Calculations on chlorine substituting for oxygen in amorphous Ga2O3 with DFT-HSE06 (remark: a learned potential made the glass; not checked against measurements) yield a standard deviation over sites of the transition level (+1/-1) of 0.19 eV. With HSE06 ΔSCF on r²SCAN+rVV10 geometries, we obtain for a C atom (in C6H18N3Zr; bonded to 3 H and N; one of 6 alike) of the adsorbed product of the step N-H* + Zr(NMe2)4 → N-Zr(NMe2)3* + HNMe2 on NH2- and NH-covered beta-phase Si3N4(0001) (6.0 and 6.0 per nm², respectively) (adsorbate coverage of 0.67 per nm²) (remark: not checked against measurements; the product may have lower forms) a core-level C 1s binding-energy shift (relative to C bonded to 3 H and N in gaseous Zr(NMe2)4) of -1.83 eV. With DFT-r2SCAN, we obtain for an O atom (bonded to 3 In; 2.55 Å from the defect) at interstitial H (charge -1; as H on metal; nearest metals In at 1.8 Å, In at 2.2 Å, In at 2.5 Å, In at 3.0 Å and In at 3.2 Å) in non-crystalline In-Ga oxide of metal composition In:Ga = 2:1 (remark: not checked against measurements; a learned potential made the glass; usually not the lowest form at this charge; includes a lasting rearrangement of the glass; without the cell's charged background, about 0.2 eV higher per unit of positive charge; with the core hole its sign may differ) an initial-state O 1s binding-energy shift (relative to its element's mean in the defect-free film) of -0.64 eV and an initial-state O 1s binding-energy shift (relative to the same atom without the defect) of -0.39 eV. Calculations on interstitial Ta in 4H-SiC (space group P63mc) with DFT-HSE06 (remark: a lower state may be missing; this method missed its lab check on levels) yield a zero phonon line (hole capture at charge +1) of 1.66 eV, a relaxation energy (hole capture at charge +1) of 0.32 eV, a mean phonon energy (hole capture at charge +1) of 89 meV, a lower bound on the Huang Rhys factor (hole capture at charge +1) of 3.6, a classical barrier to nonradiative capture (hole capture at charge +1) of 1.41 eV and an emission peak if radiative (hole capture at charge +1) of 1.34 eV. Calculations on the gas-phase dissociation SnH3⁺ → SnH2⁺ (as loosely held pieces) + H with ωB97M-V//ωB97X-D3(BJ) (remark: not checked against measurements) yield a dissociation energy at 0 K of 2.19 eV. With r²SCAN+rVV10//rev-vdW-DF2, we obtain for the reaction TiCpCl3* → TiCpCl2* + Cl* on Al-terminated γ-TiAl(110) (remark: the same calculation in rev-vdW-DF2 missed its lab check; the energy of spin polarization is rev-vdW-DF2's; only an estimate, as no saddle converged; the slab's lower magnetic state isn't used) an activation barrier from the adsorbed reactant of 0.18 eV and an energy of the transition state relative to the gas-phase reactant of -0.72 eV. Calculations on an O atom (bonded to 2 Ga and 1 Zn; 2.87 Å from the defect) at an O vacancy holding two H (charge +2; as one H on metal and a hydroxyl; the missing O was bonded to 1 In, 1 Ga and 2 Zn; nearest metals Ga at 1.7 Å, Zn at 2.1 Å, Zn at 2.3 Å, In at 2.8 Å and Ga at 3.5 Å) in amorphous 1:3:2 indium-gallium-zinc oxide with LAK on r²SCAN geometries (remark: such values missed their lab check; a learned potential made the glass) yield a quadrupole coupling C_Q of ¹⁷O of 3.77 MHz. With rev-vdW-DF2 on r²SCAN+rVV10 geometries, we obtain for one H2O molecule on free-standing graphene with a six-atom hole (one ring) whose 6 rim atoms are replaced by N (remark: r2SCAN+rVV10 missed its lab check on the few such cases measured; partly strain, at r2SCAN+rVV10's lattice constant) a barrier to pass through the sheet from its physisorption well of 0.48 eV. Calculations on a C atom (bonded to 2 C and S) of intact adsorbed PhSH on bare TiN(100) (coverage 0.86 per nm²) with r²SCAN ΔSCF on r²SCAN+rVV10 geometries (remark: not checked against measurements) yield a core-level C 1s binding-energy shift (relative to C bonded to 2 C and S in gaseous PhSH, after adding the adsorbate-free surface's work function) of -2.72 eV, an initial-state part of the C 1s shift (relative to C bonded to 2 C and S in gaseous PhSH, after adding the adsorbate-free surface's work function) of 0.51 eV and a final-state (screening) part of the C 1s shift (relative to C bonded to 2 C and S in gaseous PhSH, after adding the adsorbate-free surface's work function) of -3.23 eV. Calculations on a surface Al atom (bonded to 3 N; 0.2 Å below the surface's top heavy atom; one of 6 alike) of pristine AlN (10-10) facet with r²SCAN ΔSCF on r²SCAN+rVV10 geometries (remark: its lab check passed, but had no case like this) yield a core-level Al 2p3/2 binding-energy shift (relative to the substrate's own line) of 0.77 eV, an initial-state part of the Al 2p3/2 shift (relative to the substrate's own line) of 0.62 eV and a final-state (screening) part of the Al 2p3/2 shift (relative to the substrate's own line) of 0.15 eV. With harmonic transition-state theory on RPBE//rev-vdW-DF2, we obtain for I loss from SiClI2* to give SiClI* and I* on the Si-terminated (210) facet of TiSi (axis convention b < c < a) (remark: no saddle, as the path falls straight to the products) a log10 of the forward rate constant in s⁻¹ (200 °C) of 11.9, a log10 of the forward rate constant in s⁻¹ (300 °C) of 12.1, a log10 of the forward rate constant in s⁻¹ (400 °C) of 12.2 and a log10 of the backward rate constant in s⁻¹ (300 °C, per site at unit coverages) of 12.2. Calculations on Ge_Ga-H complex near the a-Al2O3/a-InGa3Zn2O8 interface (2.1 angstroms inside the InGa3Zn2O8 (amorphous) from interface 1) with DFT-r2SCAN (remark: one site in one model; one charge is only metastable; the glass itself may hold the carrier; includes a wider rearrangement of the stack; the same calculation in HSE06 missed its lab check) yield a transition level above valence band of amorphous InGa3Zn2O8 (+2/+1) of 2.60 eV and a transition level above valence band of amorphous InGa3Zn2O8 (+2/0) of 1.94 eV. With DFT-PBEsol, we obtain for the solute Sn on the (0001) surface of Ru (space group P63/mmc) (unreconstructed, with the B step (close-packed, with a triangular microfacet), on the vicinal (01-19) surface with terraces 10.5 Å wide on average, between A and B steps in turn, one Sn per 8.1 Å of step, with Sn in place of a top-layer Ru atom in the terrace's middle) a height above the unrelaxed terrace of 0.36 Å and a shortest Sn-Ru distance of 2.80 Å. With HSE06 on r²SCAN+rVV10 geometries, we obtain for an La_Zr–V_O pair at the 180° domain wall lying in the (010) plane of the polar o-phase (Pca2₁) of ZrO2 (opposite sign of tetragonal distortion in the two domains, no polar-layer offset, local Pbca structure, defect of charge +1 at fractional coordinates (0, 0, 0) and (0.25, -0.25, 0.25) of the paraelectric parent, 3-coordinated oxygen site, wall area 54 Å² per defect) (remark: not checked against measurements; the defect's form is only metastable; uncorrected for its images' field, which can attract the wall) a binding energy to the wall (positive if they attract) of 0.063 eV and a size of its energy difference between the two domains of 0.003 eV. With DFT-PBEsol, we obtain for polar orthorhombic (Pca21) Hf0.5Zr0.5O2 with Al on 12.5% of the cation sites and F on 6.25% of the anion sites (relaxed lattice parameters and positions (zero stress), one Hf14Zr14Al4O60F4 SQS, no configurational averaging) (remark: not checked against measurements; a more distorted form of the stress-free polar phase is lower; uncertain, as one strain is very soft) a Hill bulk modulus of 179 GPa and a Hill shear modulus of 83 GPa. Calculations on TaI5 adsorbate on a hydroxylated α-Al2O3(0001) surface with a bridging OH coverage of 15.3 per nm² (molecular adsorption, coverage 0.73 nm⁻²) with rev-vdW-DF2//r²SCAN+rVV10 (remark: not checked against measurements; a bond of the surface opens) yield an adsorption energy (negative if bound) of -1.40 eV.